{"compound": "Al(CH2CHCH2)I2 adsorbed on Al-terminated NiAl(100)", "method": "detailed balance with unit sticking on RPBE//rev-vdW-DF2", "remark": "the same calculation in rev-vdW-DF2 missed its lab check on binding energies", "log10 k_des(200 °C) in s⁻¹": -3.8, "log10 k_des(300 °C) in s⁻¹": 0.2, "log10 k_des(400 °C) in s⁻¹": 3.1}
{"compound": "cubic Y2O3", "space_group": "Ia-3", "system": "Cl migration by the vacancy mechanism, path: the lowest for long-range travel, on O's site, paired with a vacancy of O, charge +1", "method": "r²SCAN", "remark": "a change of spin could lower the barrier; a rival form or path lies close; not checked against measurements", "energy barrier to migration with the cell volume changed hydrostatically by -1.5% [eV]": 2.101, "energy barrier to migration with the cell volume changed hydrostatically by +1.5% [eV]": 2.061, "minimum hopping barrier among orientations at ε_biaxial = -2% in the (001) plane [eV]": 2.035, "minimum hopping barrier among orientations at ε_biaxial = +2% in the (001) plane [eV]": 1.947, "activation energy for migration in the most favorable orientation, uniaxially stressed along [110] to -1% strain [eV]": 2.055, "activation energy for migration in the most favorable orientation, uniaxially stressed along [110] to +1% strain [eV]": 2.067}
{"compound": "exchange reaction Si(OCH3)4(g) + GeH4(g) → SiH(OCH3)3(g) + GeH3OCH3(g)", "method": "ωB97X-D3(BJ)", "entropy of activation at 298 K with respect to the free reactants (singlet channel, 1 bar standard state) [J/(mol K)]": -171.5, "zero-point energy correction to the activation enthalpy from separated reactants (singlet pathway) [kJ/mol]": 10.4}
{"compound": "Ru(dmpd)2 adsorbed on Ru(0001) precovered with 7.5 O per nm²", "system": "1.59 nm² cell, dmpd: 2,4-dimethylpentadienyl", "method": "optB88-vdW//rev-vdW-DF2", "remark": "the same calculation in rev-vdW-DF2 missed its lab check on clean surfaces", "change in E_ads with respect to the pristine surface (positive = less strongly bound) [eV]": 0.10}
{"compound": "amorphous 2:3:1 indium-gallium-zinc oxide", "system": "O atom (bonded to 1 In, 2 Ga and 1 Zn; 3.36 Å from the defect) at an O vacancy holding one H (charge -1; as H on metal; the missing O was bonded to 1 In, 1 Ga and 1 Zn; nearest metals In at 1.8 Å, Zn at 2.1 Å, Ga at 2.3 Å, In at 3.2 Å and In at 3.3 Å)", "method": "r²SCAN", "remark": "not checked against measurements; a learned potential made the glass; it may ionize in a larger cell; metals trap two of the electrons, and in HSE06 such forms are almost never as stable as charge +1; includes a lasting rearrangement of the glass; without the cell's charged background, about 0.2 eV higher per unit of positive charge; with the core hole its sign may differ", "initial-state O 1s core-level binding energy shift relative to the O average in the defect-free film [eV]": 0.15, "change in the atom's initial-state O 1s binding energy on introducing the defect [eV]": -0.19}
{"compound": "HfN", "space_group": "Fm-3m", "system": "in tension along [111], other stresses relaxed", "method": "r²SCAN", "transverse strain perpendicular to the loading direction and to [1-10] at 1% tensile strain [%]": -0.3, "transverse strain perpendicular to the loading direction and to [1-10] at 2.5% tensile strain [%]": -0.7, "transverse strain perpendicular to the loading direction and to [1-10] at 5% tensile strain [%]": -1.4, "transverse strain perpendicular to the loading direction and to [1-10] at 7.5% tensile strain [%]": -2.0, "transverse strain perpendicular to the loading direction and to [1-10] at 10% tensile strain [%]": -2.6, "transverse strain perpendicular to the loading direction and to [1-10] at 12.5% tensile strain [%]": -3.0}
{"compound": "wurtzite AlN", "space_group": "P63mc", "system": "Zn on Al's site next to interstitial H, charge -1, spin 1/2, about Cs symmetry, nucleus: N with 4 Al at 1.88 to 1.91 Å, 2.33 Å from the atom with the most spin", "method": "HSE06", "remark": "this charge is never the stable one", "¹⁴N isotropic hyperfine coupling constant [MHz]": 8.62, "¹⁴N anisotropic hyperfine constant b (A∥ = a + 2b) [MHz]": 2.92, "¹⁴N NQCC [MHz]": -0.09, "atomic spin population (Voronoi partitioning) [electrons]": 0.052, "PAW-sphere s spin population of the atom [electrons]": 0.004, "l = 1 component of the spin population in the atom's PAW sphere [electrons]": 0.035}
{"compound": "HfZrO4 (hafnium zirconium oxide)", "space_group": "Pc", "system": "Hf-site Sr adjacent to Hf-site Ti, polar orthorhombic phase, Hf and Zr in alternate (001) planes, charge -1, spin 1/2, about C1 symmetry, nucleus: Hf with 7 O at 2.04 to 2.27 Å, 3.14 Å from the atom with the most spin", "method": "PBEsol on HSE06 geometries", "remark": "this charge is never the stable one", "atomic spin population (Voronoi partitioning) [electrons]": -0.004}